Simulation summary

Calculations on ScNiCuIn (F-43m) with DFT-r2SCAN yield a σ_abs/V for a small spherical nanoparticle in water at λ = 400–700 nm of 22 μm²/μm³ and a σ_abs/V for a small spherical nanoparticle in water at λ = 700–1350 nm of 5.9 μm²/μm³.
With r²SCAN+rVV10, we obtain for AuBiSb (P213) a σ_abs/V for a small spherical nanoparticle in water at λ = 400–700 nm of 10 μm²/μm³ and a σ_abs/V for a small spherical nanoparticle in water at λ = 700–1350 nm of 3.4 μm²/μm³.
With DFT-r2SCAN, we obtain for LaMgIn (Imma) a σ_abs/V for a small spherical nanoparticle in water at λ = 400–700 nm of 19 μm²/μm³ and a σ_abs/V for a small spherical nanoparticle in water at λ = 700–1350 nm of 4.2 μm²/μm³.
With DFT-r2SCAN, we obtain for Hf2Pd9Bi (P4/mmm) a σ_abs/V for a small spherical nanoparticle in water at λ = 400–700 nm of 9.2 μm²/μm³ and a σ_abs/V for a small spherical nanoparticle in water at λ = 700–1350 nm of 3.1 μm²/μm³.
Calculations on AgAu6Al (P4/mmm) with DFT-r2SCAN yield a σ_abs/V for a small spherical nanoparticle in water at λ = 400–700 nm of 26 μm²/μm³ and a σ_abs/V for a small spherical nanoparticle in water at λ = 700–1350 nm of 1.6 μm²/μm³.
With DFT-r2SCAN, we obtain for Sr2AgGe3 (Fmmm) a σ_abs/V for a small spherical nanoparticle in water at λ = 400–700 nm of 12 μm²/μm³ and a σ_abs/V for a small spherical nanoparticle in water at λ = 700–1350 nm of 5.6 μm²/μm³.
With DFT-r2SCAN, we obtain for YPdZnIn (F-43m) a σ_abs/V for a small spherical nanoparticle in water at λ = 400–700 nm of 22 μm²/μm³ and a σ_abs/V for a small spherical nanoparticle in water at λ = 700–1350 nm of 3.9 μm²/μm³.
Calculations on SrYGa3 (Cmcm) with DFT-r2SCAN yield a σ_abs/V for a small spherical nanoparticle in water at λ = 400–700 nm of 18 μm²/μm³ and a σ_abs/V for a small spherical nanoparticle in water at λ = 700–1350 nm of 6.0 μm²/μm³.
Calculations on Mg6Al7 (R-3m) with DFT-r2SCAN yield a σ_abs/V for a small spherical nanoparticle in water at λ = 400–700 nm of 5.1 μm²/μm³ and a σ_abs/V for a small spherical nanoparticle in water at λ = 700–1350 nm of 1.4 μm²/μm³.
Calculations on Fe3Pt (Fm-3m) with DFT-r2SCAN yield a σ_abs/V for a small spherical nanoparticle in water at λ = 400–700 nm of 18 μm²/μm³ and a σ_abs/V for a small spherical nanoparticle in water at λ = 700–1350 nm of 4.1 μm²/μm³.
Calculations on La3Zn2In (Cmmm) with DFT-r2SCAN yield a σ_abs/V for a small spherical nanoparticle in water at λ = 400–700 nm of 19 μm²/μm³ and a σ_abs/V for a small spherical nanoparticle in water at λ = 700–1350 nm of 4.6 μm²/μm³.
With DFT-r2SCAN, we obtain for LaCuSi2 (Cmcm) a σ_abs/V for a small spherical nanoparticle in water at λ = 400–700 nm of 15 μm²/μm³ and a σ_abs/V for a small spherical nanoparticle in water at λ = 700–1350 nm of 4.7 μm²/μm³.